We ran r2SCAN on Pd5InGe (P4/mmm, tetragonal) and found that its formation energy is -0.52 eV atom⁻¹. When Si2BSb (I-42d, tetragonal) is calculated with r2SCAN, the formation energy is 0.13 eV atom⁻¹. When KAu3In4 (Pnma, orthorhombic) is calculated with r2SCAN, the shear modulus is 14 GPa and the Young's modulus E is 37 GPa. When a (011)-oriented surface of CaAg2Te2 (Pnma, orthorhombic) is calculated with r²SCAN+rVV10, the ionization energy is 4.36 eV. When K2Hf2O5 (Pnna, orthorhombic) is calculated with r2SCAN, the ρ is 6.33 g/cm^3, the formation energy with respect to competing phases is 5 meV/atom and the energy of cohesion is 6.30 eV atom⁻¹. We ran PBEsol on Zr3Ti2Si3 (P6_3/mcm, hexagonal) and found that its calculated band gap E_g is 0.00 eV. We ran r²SCANh on Pb4Ti3TeO13 (R3m, rhombohedral) and found that its volume per atom is 13.1 A^3/atom. We ran r2SCAN on the (11-22) surface of MnRuAs (P-62m) and found that its γ_surf is 1.48 J/m^2. When a (11-20)-oriented surface of ZrTi2 (P6/mmm, hexagonal) is calculated with LDA, the workfunction is 4.43 eV. When FeTi2O5 (Cmcm) is calculated with r²SCAN+U, from the elastic constants, the polycrystalline longitudinal sound velocity is 8.12 km s⁻¹, the polycrystalline shear wave velocity v_s is 3.99 km s⁻¹ and the Debye temperature (T_D) derived from the elastic tensor is 587 K. When Cd3BeS4 (I-42m, tetragonal) is calculated with the Wannier-Mott model (on r²SCAN's masses and permittivity) (remark: by the Wannier-Mott model), the calculated exciton binding energy included in the optical gap is 0.06 eV. We ran r²SCAN+rVV10 on Nd3Dy (P6_3/mmc, hexagonal) (remark: 4f moments left out) and found that its largest local moment is 0.19 μB, its magnetisation μ_0M is 0.00 T, its spin polarization ratio at the Fermi energy (absolute value) is 0.00 % and its lowest energy among non-FM spin configurations, referenced to FM is -8 meV per magnetic atom. We ran r2SCAN on a (021)-oriented surface of Cu3NiO6 (Cmmm, orthorhombic) and found that its OOH adsorption energy using the regularized-restored SCAN (r²SCAN) functional is 4.26 eV. When Ti2Nb2C3 (C2/m, monoclinic) is calculated with r2SCAN, the calculated band gap E_g is 0.00 eV. When HfZn15Sn16Sb16P16 (P1, triclinic) is calculated with r²SCAN+rVV10, the ρ is 5.37 g/cm^3, the formation energy with respect to competing phases is 78 meV/atom, the energy of cohesion is 3.08 eV atom⁻¹ and the electronic density of states at the Fermi level N(E_F) is 0.05 per eV per atom. We ran r2SCAN on Ag8Cd15Al8RhO32 (I-4, tetragonal) (remark: the magnetic order is undecided) and found that its net magnetic moment μ is 0.05 μB/atom. When defect chalcopyrite HgGa2Te4 is calculated with r2SCAN, the bulk modulus B_0 is 31 GPa. We ran r2SCAN on a (210)-oriented surface of Hf2InGa2 (P4/mbm, tetragonal) and found that its workfunction is 4.31 eV. When InGa3O6 (P-1, triclinic) is calculated with r²SCAN+rVV10, the formation energy is -2.08 eV atom⁻¹. When a (10-10)-oriented surface of K4BaI6 (R-3c, rhombohedral) is calculated with r²SCAN+rVV10, the γ_surf is 0.19 J/m^2. When C40 NbSi2 is calculated with OFR2, the ρ is 5.69 g/cm^3 and the electronic density of states at the Fermi level N(E_F) is 0.36 per eV per atom. In the lab, it shows a density of 5.7 g/cm³ (hexagonal, 298 K). When Ca3AsN (Pm-3m, cubic) is calculated with r2SCAN, the calculated band gap E_g is 1.09 eV. When Zr2AlN (P6_3/mmc, hexagonal) (elements: metals) is calculated with r2SCAN, the ΔE for the lowest-energy site swap of two unlike atoms is 2.92 eV. We ran r2SCAN on UFe2Ge2 (I4/mmm, tetragonal) and found that its volume per atom is 17.0 A^3/atom.